ZB GaAs, titanium interstitial, charge +2, spin 1, about C3v symmetry, nucleus: As with 4 Ga at 2.38 to 2.47 Å, 5.05 Å from the atom with the most spin, mean of 3 alike | DD-PBE0 on HSE06 geometries (remark: the isotropic part lacks core polarization) | ⁷⁵As isotropic hyperfine coupling constant a_iso 12.1 MHz | ⁷⁵As dipolar hyperfine coupling A_dip (A∥ = A_iso + 2A_dip) -0.30 MHz